AlNiCa (space group Pbcm), (010) face, 11.2 Å slab
functional: vdW-DF2
remark: doubtful: it includes the strain energy of another functional's geometry
E_surf: 1.0 J/m²

Sc3NiCu2 (space group Cmmm), (010) surface, 6.7 Å film
functional: MACE-MPA-0 (machine-learned potential)
E_surf: 1.3 J/m²

L10 IrV, (101) face, 4.4 Å slab
functional: r2SCAN+D3(BJ)-ATM
remark: doubtful: it includes the strain energy of another functional's geometry
E_surf: 2.7 J/m²

K2GeF6 (space group Fm-3m), (110) surface, 8.7 Å film
functional: DFT-PBEsol
E_surf: 0.2 J/m²

CdGeO3 (space group C2/c), (001) surface, 10.5 Å film
functional: PBEsol+D3(BJ)
remark: doubtful: it includes the strain energy of another functional's geometry
E_surf: 1.1 J/m²

Y₆P₅As (space group C2/m), (010) face, 17.9 Å slab
functional: DFT-PBEsol
E_surf: 1.7 J/m²

PtRuP (space group F4̄3m), (110) face, 3.9 Å slab
functional: DFT (LDA)
remark: doubtful: it includes the strain energy of another functional's geometry
E_surf: 2.2 J/m²

YCaTeSe (space group R3m), (112̄0) face, 6.3 Å slab
functional: DFT-PBEsol
E_surf: 0.8 J/m²

AlPt₅Mg₄ (space group P4/mmm), (101) face, 8.6 Å slab
functional: r2SCAN+SOC
remark: doubtful: it includes the strain energy of another functional's geometry
E_surf: 1.8 J/m²

AgAuLaGe₂ (space group I4̄m2), (100) face, 8.7 Å slab
functional: DFT-HSE06
remark: doubtful: it includes the strain energy of another functional's geometry
E_surf: 1.2 J/m²

Cu₂NiCo (space group R3m), (112̄0) face, 7.4 Å slab
functional: SOGGA
remark: doubtful: it includes the strain energy of another functional's geometry
E_surf: 2.5 J/m²

ordered Mg₀.₂₅Cd₀.₇₅Se₀.₇₅Te₀.₂₅ (space group P3m1), (112̄0) face, 10.9 Å slab
functional: MACE-MPA-0 (machine-learned potential)
E_surf: 0.2 J/m²

Ga₂CuPdCa (space group I4̄m2), (100) face, 6.4 Å slab
functional: DFT-r2SCAN
E_surf: 1.1 J/m²

V4Rh (space group C2/m), (001) surface, 7.9 Å film
functional: HISS
remark: doubtful: it includes the strain energy of another functional's geometry
E_surf: 3.0 J/m²

GaAu (space group P6₃/mmc), (112̄0) face, 9.6 Å slab
functional: vdW-DF3-opt1
remark: doubtful: it includes the strain energy of another functional's geometry
E_surf: 1.0 J/m²

AlGa₂Mn₃ (space group Cmmm), (010) face, 11.4 Å slab
functional: DFT (LDA)
remark: doubtful: it includes the strain energy of another functional's geometry
E_surf: 2.2 J/m²